First-principles data

Pd₂MnGa (space group Fm3̄m, no. 225); optB86b-vdW; density of states within about 0.2 eV of the Fermi level 0.497 states/eV per atom; mean Fermi velocity 6.329 10⁵ m/s; spin polarisation near the Fermi level -21.44 %; largest spin moment on one atom 3.743 μB
La₂Pt₄InSi₃ (space group P4̄m2, no. 115), +2% biaxial strain in (001), no Poisson relaxation; TASK; density of states within about 0.2 eV of the Fermi level 0.427 states/eV per atom
DyCu₂Pb (space group Fm3̄m, no. 225); GGA-PBEsol; density of states within about 0.2 eV of the Fermi level 2.252 states/eV per atom; mean Fermi velocity 1.011 10⁵ m/s; spin polarisation near the Fermi level -90.01 %; largest spin moment on one atom 4.662 μB
Ni3Se2 (space group Cmcm); vdW-DF3-opt2; density of states within about 0.2 eV of the Fermi level 0.808 states/eV per atom
Ta₄Au (space group Fmmm, no. 69), +1.6% equibiaxial strain in (001); MS-B86bl; density of states within about 0.2 eV of the Fermi level 0.925 states/eV per atom
Ba3Ge2Si2 (space group Immm), at 4.5 GPa; r²SCAN; density of states within about 0.2 eV of the Fermi level 0.471 states/eV per atom
TaNb₄W₅ (space group P4/mmm, no. 123); r²SCAN; density of states within about 0.2 eV of the Fermi level 0.666 states/eV per atom; shear modulus (Hill average) 70.32 GPa; Young's modulus (Hill average) 192.7 GPa; elastic constant C11 373.7 GPa; elastic constant C12 179.2 GPa; elastic constant C13 184.3 GPa
YHfTi₂N₄ (space group P2/m, no. 10); GGA-PBEsol; density of states within about 0.2 eV of the Fermi level 0.370 states/eV per atom
SrMoPO₂ (space group P4/mmm, no. 123), at 8 gigapascals; r²SCAN; density of states within about 0.2 eV of the Fermi level 0.289 states/eV per atom
Pd₆CoAl₂ (space group Fmmm, no. 69); r2SCAN+rVV10; density of states within about 0.2 eV of the Fermi level 0.707 states/eV per atom; spin polarisation near the Fermi level -58.14 %; largest spin moment on one atom 2.158 μB
Nb₂V₃Fe (space group R3̄m, no. 166), +1.6% equibiaxial strain in (0001); SCAN+rVV10; density of states within about 0.2 eV of the Fermi level 0.816 states/eV per atom
BaInSiF (space group P4/nmm, no. 129); HSE; density of states within about 0.2 eV of the Fermi level 0.071 states/eV per atom